a single Hf adatom at a B step (with a triangular microfacet) of Ir(111) by RPBE → energy at the step's foot relative to the terrace -0.820 eV